Computed values

| crystal | theory | remark | bond dissociation energy at 0 K [eV] |
|---|---|---|---|
| the gas-phase dissociation RuH2Cl2 → RuH2Cl + Cl | PBE0-D3(BJ)//ωB97X-D3(BJ) | not checked against measurements; a species has a lower, rearranged form | 3.83 |
| gas-phase dissociation As(SiMe3)Cl2 → AsCl2 + SiMe3 | PBE0-D3(BJ)//ωB97X-D3(BJ) | not checked against measurements | 2.69 |
| the gas-phase dissociation InH3(PH3) → InH2(PH3) + H | CCSD(T)//ωB97X-D3(BJ) | not checked against measurements | 3.10 |
| splitting of HfO(g) into atomic hafnium and atomic oxygen | r2SCAN-D4//ωB97X-D3(BJ) | not checked against measurements; includes a large, rough spin-orbit shift; an atom's spin-orbit lowering may be too small | 8.23 |
| dissociation of InCl$_2$Br into InCl$_2$ and Br in the gas phase | CCSD(T)//ωB97X-D3(BJ) | not checked against measurements | 3.19 |
| gas-phase dissociation MoCpMe(CO)3 → MoCpMe(CO)2 + CO | ωB97M-V//ωB97X-D3(BJ) | not checked against measurements | 1.47 |
| gas-phase dissociation GeCl(OMe) → GeCl + OCH3 | CCSD(T)//ωB97X-D3(BJ) | not checked against measurements | 4.00 |
| gas-phase dissociation Zr(vinyl)Cl3 → Zr(vinyl)Cl2 + Cl | CCSD(T)//ωB97X-D3(BJ) | not checked against measurements | 4.90 |